{"formula": "bare tungsten(110)", "case": "reaction Hf(MeCp)2Me2 → C14H19Hf* + H* (by C-H scission; Hf(MeCp)2Me2 = dimethylbis(methylcyclopentadienyl)hafnium) at a full inhibitor layer of acetic acid (bound by AcOH → C2H3O2* + ½ H2; 7.4 per nm²), 1.48 nm² cell", "xc": "rev-vdW-DF2//r²SCAN+rVV10", "remark": "not checked against measurements; from a constrained structure, not a true saddle; the inhibitors move aside, over an unknown barrier", "apparent barrier (transition state vs. separated reactants) [eV]": 4.70, "TS energy on the inhibited surface relative to that on the uninhibited surface, each at its best site [eV]": 6.76}
{"formula": "amorphous Al2O3 with 7.2 OH per nm²", "case": "MoCl5 adsorbed on a full inhibitor layer of phenylphosphonic acid (bound by PhPO3H2 + OH* → PC6H6O3* + H2O; 3.6 per nm²), 1.11 nm² cell, gas at 10 Pa", "xc": "transition-state theory on HSE06-D3(BJ)//r²SCAN+rVV10", "remark": "not checked against measurements; one patch of a glass that a learned potential made; the slab has a lower form; with estimated vibrations", "log10(equilibrium coverage) of the molecularly adsorbed species at 400 °C, as a fraction of sites and with reactions neglected": -5.3}
{"formula": "bare ruthenium(0001)", "case": "HfCl4 adsorbed on a full inhibitor layer of acetone (bound by acetone → C3H5O* + ½ H2; 4.4 per nm²), less one molecule per cell,, 1.57 nm² cell", "xc": "rev-vdW-DF2//r²SCAN+rVV10", "remark": "not checked against measurements", "ΔE_ads for the molecularly adsorbed state (negative = stable) [eV]": -1.13}
{"formula": "bare TiN(100)", "case": "bis(ethylcyclopentadienyl)ruthenium adsorbed on a full inhibitor layer of benzaldehyde (bound by benzaldehyde → benzaldehyde*; 2.2 per nm²), less one molecule per cell,, 1.78 nm² cell", "xc": "optB88-vdW//r²SCAN+rVV10", "remark": "not checked against measurements", "ΔE_ads for the molecularly adsorbed state (negative = stable) [eV]": -1.71}